PBEsol ΔSCF on r2SCAN geometries run on monoclinic hafnium(IV) oxide [P2₁/c, no. 14], oxygen monovacancy paired with an oxygen monovacancy (V_O–V_O), charge -2, on the O site with 4 Hf at 2.14 to 2.25 Å, atom: Hf with 5 O at 2.07 to 2.33 Å, 2.0 Å from the defect (remark: such values missed their lab check, which had only other elements; the ground state's spin is unsure; the frozen core may make Hf's shifts 10 to 20% too large) finished: Hf 4f core-level binding energy shift from the defect-free crystal = -2.13 eV
scalar-relativistic r2SCAN run on isolated system of one neutral oxygen atom and one neutral thallium atom, positive sign corresponds to δ+ on Tl, lowest electronic state obtained finished: dipole moment at a separation of 1.1 Å = -3.02 D, dipole moment at a separation of 1.2 Å = -1.26 D, dipole moment at a separation of 1.3 Å = 0.07 D, dipole moment at a separation of 1.4 Å = 1.09 D, dipole moment at a separation of 1.5 Å = 1.88 D, dipole moment at a separation of 1.6 Å = 2.51 D
DFT-r2SCAN run on nickel monoaluminide [Pm3̄m, no. 221], freestanding 1.29-nm-thick (100)-oriented thin film, 9 atomic layers thick, Al-terminated top and bottom, current in the [010] direction at 300 K, site-projected within atomic spheres finished: ballistic conductance projected onto layer 1 from the top (Al), normalised to the total = 3.7 %, ballistic conductance projected onto layer 2 from the top (Ni), normalised to the total = 22.8 %, ballistic conductance projected onto layer 3 from the top (Al), normalised to the total = 2.0 %, ballistic conductance projected onto layer 4 from the top (Ni), normalised to the total = 20.5 %, ballistic conductance projected onto layer 5 from the top (Al), normalised to the total = 1.9 %
DFT-r2SCAN run on a-In–Ga–Zn–O with cation ratio In:Ga:Zn = 1:3:2, O atom (bonded to 2 Ga and 1 Zn at 1.86 to 1.96 Å), non-defective cell, melt-quench realization 5 (remark: such values missed their lab check; a learned potential made the glass) finished: C_Q (e²qQ/h) of ¹⁷O = 4.91 MHz, EFG asymmetry parameter η = 0.53
ωB97M-V/SMD//B3LYP-D4 run on intermediate IM1 of aqueous-phase Si-N bond hydrolysis facilitated by NH₃ in the Si3N4 model cluster Si(NH₂)₃-N(SiH₃)₂, 3 further explicit waters, etchant at 1 mol/L, associative path; at this point: adduct finished: Si-N WBO (bond to leaving group) = 0.65, q_IAO(central Si) = 1.69 e, IAO-derived partial atomic charge on the N being displaced = -1.32 e, Wiberg bond order (WBO) of the new silicon–oxygen bond = 0.46
optB88-vdW//rev-vdW-DF2 run on MoO₂Br(a) → MoOBr(a) + O(a) on the Mo(111) facet (remark: this method puts whole depositions too far uphill) finished: reaction energy relative to isolated adsorbed species, without coadsorbate interactions = 0.34 eV
HSE06 on r2SCAN geometries run on amorphous InZnO_x (In/Zn = 1/2), O atom (neighbours Zn at 2.02 Å (which has 4 O), Zn at 2.06 Å (4 O), Zn at 2.08 Å (4 O), In at 2.13 Å (5 O); 2.32 Å from the defect) at an O vacancy (charge +2; the missing O was bonded to 3 In and 2 Zn; nearest metals Zn at 2.2 Å, In at 2.4 Å, In at 2.4 Å, Zn at 2.4 Å and In at 2.6 Å) (remark: such values missed their lab check; a learned potential made the glass) finished: C_Q (e²qQ/h) of ¹⁷O = 3.64 MHz, EFG asymmetry parameter η = 0.41
DFT-PBEsol run on LaNi [Cmcm], r2SCAN structure, axes a < c < b finished: mean Fermi velocity vF = 4.59 ×10⁵ m/s
DFT-PBEsol run on Ti-site Sn at the (011) twin boundary in the C54 phase of TiSi₂, 1 solute atom per 1.13 nm², axes chosen with a < b < c (remark: not checked against measurements) finished: E_seg,min (from a substitutional site in bulk TiSi₂, negative if bound) = -0.97 eV
rev-vdW-DF2//r2SCAN+rVV10 run on amorphous Si₃N₄ surface with 4.3 F atoms and 4.3 NH groups per nm², reaction F* + HfCl4 → Cl* + HfFCl3, surface cell area 1.16 nm² (remark: r2SCAN+rVV10 missed its lab check on barriers; its edge-sharing tetrahedra may be unusually reactive; one patch of a glass that a learned potential made; the slab has a lower form) finished: surface reaction barrier starting from the adsorbed state = 1.09 eV, saddle-point energy relative to the isolated reactants = 0.29 eV
RPBE on rescaled rev-vdW-DF2 geometries run on Mo in place of one Ti atom 2.2 Å below the TiN(100) surface (remark: the same calculation in rev-vdW-DF2 missed its lab check on pure metals) finished: substitution energy of Mo for Ti relative to bulk Mo and bulk Ti = 2.78 eV, segregation energy relative to the equivalent site 4.2 Å below the surface (negative if this site is favored) = -0.28 eV
dielectric-dependent range-separated hybrid r2SCAN run on B substituting for Se in free-standing monolayer 2H-MoSe₂ finished: thermodynamically stable charge state with the Fermi level at mid-gap = -1 e, upper end of the range of stable charges = 1 e, q_min (stable charge states) = -1 e
rev-vdW-DF2 run on C2 adsorbed on Mo/Si-terminated tetragonal MoSi2(110) finished: smallest bond length between C of the adsorbate and Si of the surface = 2.09 Å, smallest bond length between C of the adsorbate and Mo of the surface = 2.10 Å, d_C–C of the adsorbed species = 1.34 Å
PBE0-D3(BJ)//ωB97X-D3(BJ) run on gas-phase dissociative ionization e⁻ + GaMeEt → GaEt + CH3⁺ + 2 e⁻ (remark: not checked against measurements) finished: thermodynamic threshold (T = 0 K) = 11.50 eV
r2SCAN+rVV10 run on wurtzite-type GaN with magnesium substituted on 6.25% and tungsten on 2.08% of the cation sites, fully relaxed, single Ga₄₄Mg₃WN₄₈ SQS, single domain (remark: not checked against measurements) finished: e33 = 0.86 C m⁻², e31 = -0.45 C m⁻², e15 = -0.29 C m⁻², substrate-clamped piezoelectric coefficient (e31,f) = -0.68 C m⁻²
DFT-r2SCAN run on amorphous In-Ga-Zn oxide (In:Ga:Zn = 2:1:2), Zn atom (neighbours O at 1.94, 2.04, 2.07, 2.11 and 2.24 Å; nearest metal Zn at 2.78 Å), defect-free, quenched sample 3 (remark: not checked against measurements; a learned potential made the glass) finished: ΔEB(Zn 1s, initial state) with respect to the pristine-film Zn average = -0.14 eV
HSE06 (relaxed in HSE06) run on single F-for-O substitution in an amorphous oxide with cation composition In:Ga:Zn = 5:1:3, O site with Zn–O = 1.99 Å and In–O = 2.05, 2.09 Å before defect formation (remark: a learned potential made the glass; not checked against measurements; one site in one model) finished: V_O filling energy per ½F₂ (charge 0 vacant, +1 occupied, εF at the CBM, negative if energy is released) = -4.37 eV, V_O filling energy per ½F₂ (charge +2 vacant, +1 occupied, εF at the CBM, negative if energy is released) = -4.45 eV
LC-ωPBE-D3(BJ)/SMD//B3LYP-D4 with no outer waters run on aqueous conversion of [GeF2(OH)2(H2O)2] (octahedral, singlet) to [GeF2(OH)2] (tetrahedral, singlet), balanced with H2O(l) (remark: not checked against measurements) finished: standard Gibbs free energy change at 25 °C = -23.7 kJ/mol
r2SCAN+rVV10 run on a regular Zn-O bond near the interface of amorphous Al2O3 on amorphous InGa3Zn2O8, 0.5 Å into the amorphous InGa3Zn2O8 from interface 2, total charge 0, reaction: Zn-O + H2 → Zn-H + H-O (remark: one path at one site in one model; the H2 is bound to the site; not checked against measurements) finished: ΔETS vs. neutral site + H₂(g) = 1.05 eV, energy change from the isolated neutral site and gaseous H₂ to the final state = 0.89 eV
RPBE//rev-vdW-DF2 run on reaction NiCp(NO)* → Ni(NO)* + (Cp)* on Si-terminated NiSi2(111) finished: activation energy (Ea) relative to the adsorbed reactant state = 0.17 eV, energy of the activated complex relative to the reactant in the gas phase = -0.02 eV
G0W0@r2SCAN + r2SCAN relaxation energies run on rhombohedral aluminium trifluoride, gallium dopant on an aluminum site (Ga_Al) (remark: an unsure finite-size correction; the host's gap may be too narrow; not converged with the cell's size; not checked against measurements) finished: transition level ε(0/2-) measured from the VBM = 11.79 eV
HSE06 on r2SCAN+rVV10 geometries run on an antiparallel bilayer of ZrSe2 in AbC AcB stacking, at -4% biaxial strain, sites lettered from the bottom, anions in capitals (remark: not checked against measurements) finished: Ev(Γ) vs. top-surface vacuum level = -5.644 eV, contribution of layer 1 from the bottom to the valence band maximum = 82 %, contribution of layer 2 from the bottom to the valence band maximum = 18 %, CBM energy at the M point referenced to the top-surface vacuum level = -5.157 eV, share of the CBM partial charge density in layer 1 from the bottom = 2 %, share of the CBM partial charge density in layer 2 from the bottom = 98 %
ωB97M-V//ωB97X-D3(BJ) run on gas-phase dissociative electron attachment e⁻ + Zn(allyl)Cl → ZnCl⁻ + allyl (remark: not checked against measurements) finished: thermodynamic threshold (T = 0 K) = 0.33 eV
r2SCAN+rVV10 run on a single Cu adatom on W(110) with Sb in a quarter of its top layer (remark: the added element's arrangement is assumed) finished: distance to the closest W atom at the transition state for the easiest surface hop = 2.42 Å, vertical distance above the clean surface's outermost atom at the saddle of the minimum-barrier hop = 1.36 Å, Bader charge at the transition state of the lowest-barrier hop = -0.08 e, absolute Hirshfeld spin moment of the adatom at the saddle point of the easiest hop = 0.00 μ_B